compound, case, functional, remark, result
decomposition of surface-bound HN(CH3)2 to surface-bound N(CH3)2 and hydrogen adatom on Mo(111), -, harmonic transition-state theory on optB88-vdW//rev-vdW-DF2, the same calculation in rev-vdW-DF2 missed its lab check on barriers, "base-10 logarithm of the forward reaction rate constant in s⁻¹ at 200 °C 6.7; base-10 logarithm of the forward reaction rate constant in s⁻¹ at 300 °C 7.9; base-10 logarithm of the forward reaction rate constant in s⁻¹ at 400 °C 8.7; log10(k_rev/s⁻¹) at 300 °C, per site at unit coverages 1.5; log10 of the reactive sticking probability at 300 °C 0.0"
*NH3 → *NH2 + *H on Ru(0001) predosed with oxygen to 7.9 atoms nm⁻², periodic surface cell of 1.02 square nanometres, harmonic transition-state theory on optB88-vdW//rev-vdW-DF2, the same calculation in rev-vdW-DF2 missed its lab check on clean surfaces' barriers, "base-10 logarithm of the forward reaction rate constant in s⁻¹ at 200 °C -3.7; base-10 logarithm of the forward reaction rate constant in s⁻¹ at 300 °C -0.7; base-10 logarithm of the forward reaction rate constant in s⁻¹ at 400 °C 1.4; log10(k_rev/s⁻¹) at 300 °C, per site at unit coverages 6.1; log10 of the reactive sticking probability at 300 °C, assuming no blocking by the layer -5.2"